Calculated properties

According to r²SCAN+rVV10 + transition-state theory with a kT/h prefactor, Si dangling bond with two Si and one O back bonds near the Si(001)/HfSiO₄ interface (0.7 Å into the Si from interface 1, the upper (001) face of Si against HfSiO4, total charge 0, reaction: Si• + H2 → Si-H + H) (remark: one path at one site in one model; the released atom ends up bonded, not free; the same calculation in HSE06 missed its lab check) has a log10(kf/s⁻¹) with zero-point energy correction at 125 °C of 6.3 and a log10(kf/s⁻¹) with zero-point energy correction at 400 °C of 9.2.

At the harmonic transition-state theory on r²SCAN+rVV10//rev-vdW-DF2 level, the surface reaction Ti(HI)(NH)_ads → Ti(NH)_ads + HI_ads at the N/Ti-terminated (100) surface of TiN (remark: the same calculation in rev-vdW-DF2 missed its lab check on barriers) shows a log10 k_fwd (s⁻¹) at 200 °C of 7.4, a log10 k_fwd (s⁻¹) at 300 °C of 8.5, a log10 k_fwd (s⁻¹) at 400 °C of 9.1 and a log10 kb (s⁻¹ per site, unit coverages) at 300 °C of 12.9.

At the DFT (PBEsol) level, the band of the O-H stretch of weakly hydrogen-bonded OH bonded to Si (one mode per cell) at the reacting site after the step O-H* + SiMe2(NMe2)2 → O-SiMe(NMe2)2* + CH4 on hydroxylated α-cristobalite SiO₂(101) (single silanols, 4.9 OH/nm²) (1.6 nm² cell) (remark: not checked against measurements; the product may have lower forms; rough, from few k-points) shows a total in-plane IR intensity per cell (both components added) of 360 km/mol.

According to transition-state theory on r²SCAN+rVV10, the reaction Si-CH3 + HCl → Si-Cl + CH4 of one molecule with one Si-CH3 bond in organosilicate glass (SiCOH) with two methyl groups to three Si (modelled as Si27C18O45H54) (at one 1.84 Å bond picked as typical, with the attacked Si bonded to 3 O and 1 C, and the leaving C to 3 H and 1 Si at angles of 107°, 112° and 113° to the bond) (remark: not checked against measurements; the glass is a bond-switching model; may be several orders of magnitude too high; no tunnelling or back reaction) has a log10 rate coefficient (s⁻¹, molecule already at the bond, 25 °C) of -14.9 and a log₁₀ of the pseudo-first-order rate constant per bond in s⁻¹, in equilibrium with gas at 1 bar and 25 °C of -22.7.